## pristine (010) facet of Pnma NiSi (smallest lattice constant b), F atom (in F3Si; bonded to Si; one of 3 alike) of reacted SiF4 (split into F3Si (on Si) and F (on Si)), coverage 0.89 per nm²
r²SCAN ΔSCF on r²SCAN+rVV10 geometries results
remark: its lab check passed, but had no case like this; the thin slab distorts; the surface is metastable, as it has a lower form; other products may be lower
F 1s BE (vs. E$_{F}$, one-point calibration to experiment): 686.08 eV

## am-Al$_{2}$O$_{3}$ with a surface OH concentration of 7.2 per nm², F atom (in F5Mo; bonded to Mo; accepting 2 H bonds from O) of reacted MoF6 (split into F5MoO (with O from the slab, with no bond to the surface) and F (on Al)), coverage 0.90 per nm²
PBEsol ΔSCF on r²SCAN+rVV10 geometries results
remark: its lab check passed, but had no case like this; one small patch, and a learned potential made the glass; the surface is metastable, as it has a lower form; includes a rearrangement of the slab; other products may be lower
F 1s core-electron binding energy (CEBE) from the adsorbate-free substrate's vacuum level on a scale anchored to one measured line: 689.72 eV

## hydroxyl-covered monoclinic HfO$_{2}$($\bar{1}$11) with OH densities of 2.3 nm⁻² (terminal) and 2.3 nm⁻² (bridging), F atom (bonded to Si; one of 2 alike) of intact adsorbed SiF4, coverage 0.76 per nm²
HSE06 ΔSCF on r²SCAN+rVV10 geometries results
remark: its lab check passed, but had no case like this
F 1s core-electron binding energy (CEBE) from the adsorbate-free substrate's vacuum level on a scale anchored to one measured line: 690.47 eV

## clean MgO(100) slab, F atom (bonded to Si, and to Mg of the surface; one of 4 alike) of intact adsorbed SiF4, coverage 0.71 per nm²
r²SCAN ΔSCF on r²SCAN+rVV10 geometries results
remark: its lab check passed, but had no case like this
F 1s core-electron binding energy (CEBE) from the adsorbate-free substrate's vacuum level on a scale anchored to one measured line: 691.23 eV

## amorphous SiO$_{2}$ bearing 4.1 fluorine atoms per square nanometer, surface F atom (bonded to Si, and to Al of the adsorbate; 0.5 Å below the adsorbate-free surface's top heavy atom) beside reacted AlMe3 (split into C2H6Al (on F and O) and CH3 (on Si)), coverage 0.69 per nm²
PBEsol ΔSCF on r²SCAN+rVV10 geometries results
remark: its lab check passed, but had no case like this; one small patch, and a learned potential made the glass; the surface is metastable, as it has a lower form; other products may be lower
F 1s core-electron binding energy (CEBE) from the adsorbate-free substrate's vacuum level on a scale anchored to one measured line: 694.55 eV

## clean Mo(110) surface, F atom (bonded to C; one of 3 alike) of intact adsorbed CF3COOH, coverage 0.89 per nm²
PBEsol ΔSCF on r²SCAN+rVV10 geometries results
remark: its lab check passed, but had no case like this
F 1s BE (vs. E$_{F}$, one-point calibration to experiment): 687.61 eV

## amorphous Si$_{3}$N$_{4}$ (NH$_{2}$: 4.3 nm⁻², NH: 4.3 nm⁻²), F atom (bonded to Si; F-Si 1.60 Å; one of 3 alike) of intact adsorbed SiF4, coverage 0.86 per nm²
PBEsol ΔSCF on r²SCAN+rVV10 geometries results
remark: its lab check passed, but had no case like this; one small patch, and a learned potential made the glass; the surface is metastable, as it has a lower form; at best metastable, as a reacted form is lower
F 1s core-electron binding energy (CEBE) from the adsorbate-free substrate's vacuum level on a scale anchored to one measured line: 690.43 eV

## clean TiN(100) slab, F atom (bonded to C; one of 4 alike) of intact adsorbed hexafluorobutadiene, coverage 0.86 per nm²
r²SCAN ΔSCF on r²SCAN+rVV10 geometries results
remark: its lab check passed, but had no case like this; partly dissociated, with a bond stretched by over 18%; at best metastable, as a reacted form is lower
F 1s BE (vs. E$_{F}$, one-point calibration to experiment): 686.89 eV

## Ru(0001), with a quarter layer of O in hcp hollows (2×2), F atom (in C4F5; bonded to C; F-C 1.39 Å; one of 3 alike) of reacted hexafluorobutadiene (split into F (on Ru) and C4F5 (on O and Ru)), coverage 0.99 per nm²
RPBE ΔSCF on r²SCAN+rVV10 geometries results
remark: its lab check passed, but had no case like this; other products may be lower
F 1s BE (vs. E$_{F}$, one-point calibration to experiment): 685.24 eV

## adsorbate-free Si(100) with buckled Si-Si dimers in a p(2×2) arrangement, F atom (bonded to Si of the surface; one of 3 alike) of reacted SF6 (split into F3S (on Si) and 3 × F (on Si)), coverage 0.85 per nm²
r²SCAN ΔSCF on r²SCAN+rVV10 geometries results
remark: its lab check passed, but had no case like this; other products may be lower
F 1s core-electron binding energy (CEBE) from the adsorbate-free substrate's vacuum level on a scale anchored to one measured line: 690.50 eV

## bare a-InGaZnO$_{4}$, F atom (bonded to W, and to Zn of the surface) of intact adsorbed WF6, coverage 0.86 per nm²
r²SCAN ΔSCF on r²SCAN+rVV10 geometries results
remark: its lab check passed, but had no case like this; one small patch, and a learned potential made the glass; partly dissociated, with a bond stretched by over 18%; a bond of the surface opens
F 1s core-electron binding energy (CEBE) from the adsorbate-free substrate's vacuum level on a scale anchored to one measured line: 691.31 eV

## clean Cu(111) surface, F atom (bonded to C) of intact adsorbed CF, coverage 1.14 per nm²
PBEsol ΔSCF on r²SCAN+rVV10 geometries results
remark: its lab check passed, but had no case like this
F 1s BE (vs. E$_{F}$, one-point calibration to experiment): 686.02 eV

## pristine (001) facet of C54-type TiSi$_{2}$, F atom (bonded to Si of the surface) of reacted NF3 (split into N (on Si and Ti), F (on Si) and 2 × F (on Ti)), coverage 0.64 per nm²
RPBE ΔSCF on r²SCAN+rVV10 geometries results
remark: its lab check passed, but had no case like this; the thin slab distorts; the surface is metastable, as it has a lower form; other products may be lower
F 1s BE (vs. E$_{F}$, one-point calibration to experiment): 685.36 eV

## bare ($\bar{1}$11) surface of monoclinic ZrO$_{2}$, F atom (in F5W; bonded to W, and to Zr of the surface; F-W 2.06 Å, F-surface Zr 2.19 Å) of reacted WF6 (split into F5W (on O and Zr) and F (on Zr)), coverage 0.75 per nm²
PBEsol ΔSCF on r²SCAN+rVV10 geometries results
remark: its lab check passed, but had no case like this; other products may be lower
F 1s core-electron binding energy (CEBE) from the adsorbate-free substrate's vacuum level on a scale anchored to one measured line: 690.27 eV

## clean Ir(111) surface, F atom (in F3S; bonded to S; one of 3 alike) of reacted SF6 (split into F3S (on Ir) and 3 × F (on Ir)), coverage 0.98 per nm²
RPBE ΔSCF on r²SCAN+rVV10 geometries results
remark: its lab check passed, but had no case like this; other products may be lower
F 1s BE (vs. E$_{F}$, one-point calibration to experiment): 686.42 eV